Computed values

transition-state theory on rev-vdW-DF2//r²SCAN+rVV10 predicts that the reaction [C5HF6O2]* + MoO2Cl2 → Cl* + [C5HF6O2]MoO2Cl* at a full inhibitor layer of hexafluoroacetylacetone (enol) (bound by Hhfac → C5HO2F6* + ½ H2; 2.6 per nm²) on clean (110) facet of Mo (1.54 nm² surface unit cell, gas-phase pressure of 10 Pa) (remark: not checked against measurements; no saddle was found; the product can fall back, so it assumes a further step that takes 1 s; the products lie above the transition state; with estimated vibrations) has a lg(r_net / s⁻¹) per site, competing pathways excluded, T = 250 °C of -23.2, a lg(r_net / s⁻¹) per site, competing pathways excluded, T = 400 °C of -21.2 and a lg(r_net / s⁻¹) per site, competing pathways excluded, T = 550 °C of -19.9. HSE06 hybrid DFT gives a F_{N} center in c-BN (zero net charge) (remark: from a small supercell, whose images affect the defect strongly) a dNN(F–B) of 1.52 angstrom and a distance from F to each of its 2nd to 4th closest B neighbours of 1.93 angstrom. transition-state theory on HSE06-D3(BJ)//r²SCAN+rVV10 gives the reaction [C2H5O]* + MoF6 → F* + [C2H5O]MoF5 at a full inhibitor layer of ethanol (bound by EtOH + OH* → C2H5O* + H2O; 3.4 per nm²), less one molecule per cell, on amorphous SiO2 with 4.1 OH per nm² (1.45 nm² cell, gas at 10 Pa) (remark: not checked against measurements; one patch of a glass that a learned potential made; the slab has a lower form; with estimated vibrations) a lg(r_net / s⁻¹) per site, competing pathways excluded, T = 250 °C of -11.1, a lg(r_net / s⁻¹) per site, competing pathways excluded, T = 400 °C of -8.9 and a lg(r_net / s⁻¹) per site, competing pathways excluded, T = 550 °C of -7.4. B2GP-PLYP-D3(BJ)//ωB97X-D3(BJ) predicts that gaseous Mg(NH2)(OiPr) (name: amido(isopropoxo)magnesium) (remark: not checked against measurements) has a vertical ionization energy of 8.83 eV, an adiabatic ionisation energy of 8.57 eV, an AEA of 0.31 eV and a first VDE of the corresponding monoanion of 0.94 eV. transition-state theory on optB88-vdW//r²SCAN+rVV10 predicts that the reaction [C6H18NSi2]* + Ru(EtCp)2 → EtCp* + [C6H18NSi2]Ru(EtCp)* (Ru(EtCp)2 = bis(ethylcyclopentadienyl)ruthenium) at a full inhibitor layer of hexamethyldisilazane (bound by SiMe3(NHSiMe3) → Si2C6H18N* + ½ H2; 1.7 per nm²), less one molecule per cell, on bare TiN(100) (1.78 nm² cell, gas at 10 Pa) (remark: not checked against measurements; from a constrained structure, not a true saddle; its electronic state is in doubt; the final products' energy is unknown; with estimated vibrations) has a lg(r_net / s⁻¹) per site, competing pathways excluded, T = 150 °C of -26.4, a lg(r_net / s⁻¹) per site, competing pathways excluded, T = 250 °C of -19.5 and a lg(r_net / s⁻¹) per site, competing pathways excluded, T = 350 °C of -16.5. PBEsol ΔSCF on r²SCAN+rVV10 geometries gives a surface O atom (bonded to 4 La; 3.4 Å below the adsorbate-free surface's top heavy atom) beside the adsorbed product of the step O-H* + MoO2Cl2 → O-MoO2Cl* + HCl on hydroxylated hexagonal La₂O₃(0001) (10.0 OH/nm²) (θ = 0.83 nm⁻²) (remark: its lab check passed, but had no case like this; one of several forms of this termination; the surface is metastable, as it has a lower form; the substrate's O line converged slowly; the product may have lower forms; a little less sure, as it converged slowly) an O 1s CLS relative to the substrate component of -0.57 eV. PBEsol on rescaled r²SCAN geometries gives the bound H–vacancy pair, with the vacancy on the Pt site, in Al₂Pt in Fm3̄m (nearest neighbors of H: 2 Al) (remark: not checked against measurements) a vacancy trapping energy of interstitial hydrogen neglecting zero-point energy (positive when trapping is favorable) of 0.46 eV and a trapping energy of interstitial hydrogen at the vacancy (positive if trapping is favourable, including r2SCAN zero-point energy) of 0.47 eV. ωB97M-V//r²SCAN+rVV10 predicts that the reaction Mg* + 2 Cl* + 2 HCOOH(g) → Mg vacancy + Mg(HCOO)2(g) + 2 HCl(g) at a top Mg atom (originally bonded to 5 Cl) on (101̄4) MgCl₂ (1.56 nm² supercell) (remark: r2SCAN+rVV10 missed its lab check on which materials etch) has an overall energy of reaction per atom etched of 2.96 eV. ωB97X-D3(BJ) predicts that gaseous SiBr⁻ (triplet, anion of: bromosilylidyne radical) has a zero-point energy EZP of 0.019 eV and a harmonic vibrational frequency of 303 cm-1. ωB97M-V/C-PCM//B3LYP-D4 gives Ge–O bond cleavage in Ge(OH)₃-OGe(OH)₃ (a cluster model of GeO₂) by HBr in aqueous solution (reactants plus 3 explicit H2O, preformed etchant complex conc. 1 M, associative mechanism) (remark: this method missed its lab check; in ωB97M-V/SMD it lies below a neighboring minimum, so is no barrier from that side) a ΔG of TS2 vs. separated reactants (H transfer, 25 °C) of 12.1 kJ/mol. GGA-PBEsol predicts that wurtzite-structure GaN containing 33.3 at.% magnesium and 16.7 at.% tantalum relative to total cations (cell and ions relaxed to zero stress, single Ga₂₄Mg₁₆Ta₈N₄₈ SQS cell) (remark: not checked against measurements) has a static k value perpendicular to the c-axis at fixed strain of 11.13 and an ε∥(0) for E ∥ c at fixed strain of 13.44. a mean-field microkinetic model on RPBE//rev-vdW-DF2 (worse than guessing on published processes) gives the CpCo(CO)2/purge/Al(CH₃)₃/purge/H₂/purge cycle for thermal CoAl ALD on the Al/Co-terminated CoAl(110) substrate (doses: 10 Pa for 2 s then 100 Pa for 10 s then 100 Pa for 10 s, with 5 s purges) (remark: this model missed its lab check; the model has no sink for the precursor's carbon, so any that stays limits growth; no growth of CoAl, with solid C favoured; that may be false, as this functional puts deposition too far uphill) a net Al deposition per ALD cycle at 200 °C of 0.00 atoms/nm², a net Co deposition per ALD cycle at 200 °C of 0.00 atoms/nm², a net Al deposition per ALD cycle at 300 °C of 0.00 atoms/nm² and a net Co deposition per ALD cycle at 300 °C of 0.00 atoms/nm². r2SCAN meta-GGA gives V_{Si}–V_{Si} in 4H-CSi (first defect on the hexagonal (h) and second on the cubic (k) Si site, net magnetic moment 6 μB at q = -2 and 5 μB at q = -3, not the lowest-energy form but a metastable one at q = -2 and -3) (remark: the same atoms are lower as another defect; the pair isn't bound at some charges; such barriers missed their lab check, and real ones can be far lower) a Marcus barrier height for electron trapping at the defect with charge -2 of 0.00 eV. r²SCAN with HSE06 band edges gives interstitial Ru in zinc-blende BP in F-43m (in the growth that favours it most, with chemical potentials relative to the elements of -0.66 eV for Ru) (remark: a lower state may be missing; not checked against measurements) an E_form at the VBM (q = +1) of 5.43 eV, an E_form at the VBM (q = 0) of 6.20 eV, an E_form at the VBM (q = -1) of 7.91 eV, an E_form at the VBM (q = -2) of 10.29 eV and a defect formation energy E^f for a mid-gap Fermi level of 6.20 eV. RPBE//rev-vdW-DF2 gives the step Al(acac)_ad → Al_ad + acac_ad on the Ru(101̄1) slab (acac: acetylacetonate) (remark: this method puts whole depositions too far uphill) an energy change of the surface reaction, each species adsorbed on its own of 0.31 eV. PBEsol on HSE06 geometries gives a Si_{N} center in beta-N₄Si₃ in P6₃/m (charge +2, spin 1/2, on the N site with 3 Si at a mean 1.73 Å, about C1 symmetry, nucleus: Si with 4 N at 1.71 to 1.87 Å, 2.91 Å from the atom with the most spin) (remark: the isotropic part lacks core polarization) a ²⁹Si a_iso of -12.8 MHz and an axial spin-dipolar term b of the ²⁹Si A-tensor (A∥ = a_iso + 2b) of -1.02 MHz. DFT-LDA predicts that a perovskite SrTiO₃ supercell of 4 formula units with 1 Ti replaced by In and another 1 by Nb (most favorable arrangement found, cell and ions relaxed, space group P1, referred to pseudo-cubic axes a ≤ b ≤ c) (remark: the same calculation in PBEsol on the r2SCAN+rVV10 structure missed its lab check) has an electronic dielectric constant along a of 5.36, a bb component of the electronic dielectric tensor of 5.39 and a clamped-ion dielectric constant in the c direction of 5.37. r2SCAN meta-GGA predicts that the (-312) twin boundary in β-Ga2O3 (remark: from thin grains and few k-points, so it can be tenths of an eV off; the two grains' band edges are offset, which narrows the gap; a lower structure may exist) has a highest occupied level relative to the bulk VBM of -0.02 eV and a lowest unoccupied level relative to the bulk conduction band minimum of -0.12 eV. r²SCAN + T-matrix and Boltzmann transport predicts that the Al vacancy in B3 AlAs (net charge -3 per defect, number density 1 x 10^20/cm^3, scattering by free charge carriers excluded) (remark: this method missed its lab check on dopants that give free carriers; the defect's scattering is probably a little low; the change in the bonds probably reaches beyond the atoms calculated; a lower structure may have been missed; this charge state may not be the stable one) has a 300 K lattice thermal conductivity with phonon MFPs boundary-limited to 20 nm of 6.13 W m⁻¹ K⁻¹, a 300 K lattice thermal conductivity with phonon MFPs boundary-limited to 100 nm of 11.4 W m⁻¹ K⁻¹ and a 300 K lattice thermal conductivity with phonon MFPs boundary-limited to 1000 nm of 19.2 W m⁻¹ K⁻¹. r2SCAN meta-GGA predicts that an In atom (bonded to 6 O; 3.73 Å from the defect) at an O vacancy holding two H (charge +2; as one H on metal and a hydroxyl; the missing O was bonded to 4 In; nearest metals In at 2.1 Å, In at 2.2 Å, In at 2.3 Å, In at 2.3 Å and In at 3.4 Å) in amorphous oxide with a metal composition of In:Ga:Zn = 10:1:1 (remark: such values missed their lab check, which had only other elements; a learned potential made the glass; the sign means little, as η is near 1) has a ¹¹⁵In quadrupole coupling C_Q (eQV_zz/h) of -202 MHz and an asymmetry parameter of the nuclear quadrupole interaction of 0.95. scalar-relativistic LDA gives a neutral Fe atom interacting with a neutral Ta atom in vacuum (lowest electronic state found, relative to the separated-atom limit) (remark: not checked against measurements; lacks spin-orbit coupling, which matters here) an E_int at R = 1.6 Å of -3.636 eV and an E_int at R = 1.8 Å of -5.768 eV. r²SCAN + Boltzmann transport with a constant mean free path gives D024 Ni₃Ti (cell and coordinates from the r²SCAN meta-GGA) (remark: not checked against measurements) a transverse ordinary magnetoresistance Δρ/ρ0 (three-axis mean, B × mean free path = 100 T·nm) of 0.82 %, a transverse ordinary magnetoresistance Δρ/ρ0 (three-axis mean, B × mean free path = 1000 T·nm) of 44 %, a relative resistivity change from orbital motion in a longitudinal magnetic field, averaged over three axes at Bℓ = 100 T nm of 0.12 % and a relative resistivity change from orbital motion in a longitudinal magnetic field, averaged over three axes at Bℓ = 1000 T nm of 3.0 %. HSE06 on r²SCAN geometries gives an O atom (bonded to 2 In and 1 Zn; 2.80 Å from the defect) at an O vacancy holding two H (charge +2; as one H on metal and a hydroxyl; the missing O was bonded to 2 In and 1 Ga; nearest metals Ga at 1.8 Å, In at 2.2 Å, In at 2.4 Å, Ga at 3.4 Å and Zn at 3.5 Å) in amorphous oxide with a metal composition of In:Ga:Zn = 3:1:2 (remark: such values missed their lab check; a learned potential made the glass) a ¹⁷O quadrupole coupling constant (C_Q) of 5.43 MHz. GGA-PBEsol predicts that anatase TiO₂ with 1 Ti replaced by Ce in a supercell of 8 formula units (stress-free, space group Cm, the ideal anatase cell's axes a ≤ b, single domain at 0 K and fixed strain) (remark: the same calculation in r2SCAN+rVV10 missed its lab check; a very soft mode makes the permittivity uncertain along one axis; functionals give different space groups; the cell is polar, so this may be a frozen ferroelectric's response) has an average static dielectric constant of 147, a static εr (E ∥ a) of 225, a b-axis static k value of 187 and a static dielectric tensor component εcc of 27.3. r2SCAN meta-GGA gives a Ga_{Hf} center in ordered Hf₀.₅Zr₀.₅O₂ in Pc (total magnetization (μB): 2 for q = +1, 1 for q = 0, metastable minimum for q = 0) (remark: the same atoms are lower as another defect; one charge would lose its carrier to a band; the host itself traps this carrier about as well; this method missed its lab check) an ε(1+/0) − Ev of -0.13 eV and a donor ionization energy (1+/0) of 4.60 eV. r²SCAN+rVV10 gives w-GaN:La with La at 16.7% of cation sites ((0001)-oriented film at -3% epitaxial strain, biaxial, one Ga₄₀La₈N₄₈ special quasirandom structure, uniform switching through the hexagonal layered (h-BN-type) phase) a transition-state cell volume normalized per cation site of 27.30 Å3, a c/a ratio at the saddle point of 1.900 and a computed electronic band gap (at the transition state) of 1.20 eV. ωB97M-V/C-PCM//B3LYP-D4 gives the aqueous cleavage of the Si-O bond of SiF-O at a corner of the cage Si4O6, whose other corners bear H (a cluster model of SiO2) by HF with H3O⁺ (reactants plus 3 explicit H2O, preformed etchant complex conc. 1 M, associative mechanism) (remark: this method missed its lab check) a complexation free energy at 25 °C (reactant complex minus separated reactants) of 43.8 kJ/mol, an activation free energy ΔG‡ from the isolated reactants to TS1 at 25 °C (H transfer with formation of the Si-F bond) of 59.6 kJ/mol, a G_rel of the intermediate (adduct, 25 °C, separated reactants as reference) of 44.1 kJ/mol and a G_rel of the product complex (25 °C, reference: infinitely separated reactants) of -52.6 kJ/mol. r²SCAN+rVV10 gives polar orthorhombic (Pca21) HfO2 with Ba on 3.12% of the cation sites and compensating vacancies on 1.56% of the O sites ((001) film at 0% biaxial strain, one quasi-random Hf31BaO63 cell, uniform polarization reversal with the polar and spacer layers swapping roles) a mean anion travel with respect to the cation sublattice of 0.537 angstrom and a Z* of an anion averaged over its travel of -1.95 e. r²SCAN-D4//ωB97X-D3(BJ) predicts that the gas-phase dissociative electron attachment e⁻ + NiCp2 → NiCp⁻ + Cp (remark: not checked against measurements; a ground state's spin is unsure) has a thermochemical threshold at 0 K of 2.90 eV. PBEsol + Landauer transport predicts that the bcc W(110) / 7 atomic planes of N-terminated rock-salt TiN(111) / bcc Mo(110) junction (listed bottom to top, 10:9:10 surface-cell match, strain ≤ 1.1%, close-packed rows parallel) (remark: the same calculation in r2SCAN missed its lab check on sharp joins of pure metals; an idealized interface) has a Sharvin-corrected specific resistance of 2.47 fΩ m², a R̄ (incident from bottom W) of 67.8 %, a mean electron reflectivity seen from the upper Mo of 75.6 % and an areal Landauer conductance of 0.2901 ×10¹⁵ S/m². PBE0-D3(BJ)/SMD//B3LYP-D4 predicts that the aqueous reaction of NH₃ with Si(NH₂)₂(OH)–NHSiH₃ (a molecular model of silicon nitride) to cleave the Si–N linkage (1 M etchant, 3 more waters treated explicitly, associative channel) (remark: this method missed its lab check; ωB97M-V's Si-N barriers are far below those from measured etch rates) has a Gibbs free energy barrier at 25 °C (largest rise from the reactants or any preceding minimum) of 83.1 kJ/mol and a log10 of the pseudo-first-order Eyring rate constant per bond in s⁻¹ at 25 °C and 1 mol/L etchant of -1.8. HSE06 hybrid DFT predicts that S-substitutional Te in freestanding ML 1T-SnS₂ (remark: one charge is never the lowest in HSE06 (negative U); such values missed their lab check) has an ε(2+/1+) − Ev of 0.49 eV, an Ec − ε(2+/1+) of 2.03 eV and a (+2/+1) charge transition level relative to the vacuum level of -6.95 eV.